1. bond scission of adsorbed Mo(CO)₄ that gives Mo(CO)₃* and CO* on the Si-terminated (110) surface of Mo₃Si: RPBE//rev-vdW-DF2 (remark: no saddle, as the path falls straight to the products) energy of the proposed path's top above the adsorbed reactant 0.54 eV
2. the aqueous cleavage of the Ti-O bond of Ti(OH)3-OTi(OH)3 (a cluster model of TiO2) by H2SO4, 3 further explicit waters, etchant at 1 mol/L, its parts already together, a path on which the metal first binds the new group: r2SCAN-D4/SMD//B3LYP-D4 (remark: this method missed its lab check; includes the metal's uptake of water; the metal may hold too few waters; forms with a further bridge, which can be much lower, were left out) Gibbs energy of the reactant complex relative to the separated reactants (25 °C) -21.4 kJ/mol, Gibbs energy of the first transition state relative to the separated reactants (Ti-O forms, 25 °C) 20.3 kJ/mol, Gibbs energy of the intermediate relative to the separated reactants (with the bond whole and a new group other than water on the metal, 25 °C) -32.5 kJ/mol, Gibbs energy of the product complex relative to the separated reactants (25 °C) -7.3 kJ/mol
3. monoclinic HfO₂, substitutional magnesium impurity at the hafnium site, net spin 2 μB at charge +2 and 1 μB at charge +1: HSE06 (remark: the same atoms are lower as another defect; from an extrapolated curve; such values missed their lab check) relaxation energy (charge +2, from the geometry of charge +1) 0.95 eV, Huang Rhys factor (charge +2, from the geometry of charge +1) 31
4. Ru (0001), bare, reaction C5H14NSi* + H2 → SiMe3(NMe2) + H* at a full inhibitor layer of (dimethylamino)trimethylsilane (bound by SiMe3(NMe2) → SiC5H14N* + ½ H2; 1.9 per nm²), 1.57 nm² cell: rev-vdW-DF2//r2SCAN+rVV10 (remark: r2SCAN+rVV10 missed its lab check on layers' densities and losses; a barrierless path may exist; includes a rearrangement of the surface; the adsorbed molecule has a nearly broken bond) activation barrier (from the adsorbed state) 0.16 eV
5. decomposition of chemisorbed or physisorbed CH₃F to surface-bound CH₃ and F on Ni/Si-terminated NiSi(111): harmonic transition-state theory on rev-vdW-DF2 (remark: this method missed its lab check on barriers; a structure isn't fully relaxed) log10 of the forward rate constant in s⁻¹ (200 °C) 8.3, log10 of the forward rate constant in s⁻¹ (300 °C) 9.0, log10 of the forward rate constant in s⁻¹ (400 °C) 9.4, log10 of the backward rate constant in s⁻¹ (300 °C, per site at unit coverages) -16.9, log10 of the reaction probability per collision from the gas (300 °C) -3.2
6. reaction CNH* → NH* + C* on Si-terminated hexagonal MoSi2(10-11): harmonic transition-state theory on rev-vdW-DF2 (remark: this method missed its lab check on barriers) log10 of the forward rate constant in s⁻¹ (200 °C) -1.3, log10 of the forward rate constant in s⁻¹ (300 °C) 1.3, log10 of the forward rate constant in s⁻¹ (400 °C) 3.1, log10 of the backward rate constant in s⁻¹ (300 °C, per site at unit coverages) -4.3
7. bilayer of WSSe (Se-W-S from the bottom) on WSSe (S-W-Se from the bottom) with its upper layer shifted 1/6 of the cell's long diagonal from AbA AcA stacking, sites lettered from the bottom, anions in capitals, AbA BaB is at 1/3: r2SCAN+rVV10 (remark: not checked against measurements) energy relative to AbA BaB stacking 43.78 meV per unit cell, interlayer spacing between the facing atomic planes 3.623 Å
8. BaAg₅ [P6/mmm], r2SCAN structure: LAK + Boltzmann transport with a constant mean free path (remark: not checked against measurements) transverse orbital magnetoresistance Δρ/ρ (averaged over three axes, with field times mean free path at 100 T nm) 4.2 %, transverse orbital magnetoresistance Δρ/ρ (averaged over three axes, with field times mean free path at 1000 T nm) 74 %, longitudinal orbital magnetoresistance Δρ/ρ (averaged over three axes, with field times mean free path at 100 T nm) 2.0 %, longitudinal orbital magnetoresistance Δρ/ρ (averaged over three axes, with field times mean free path at 1000 T nm) 34 %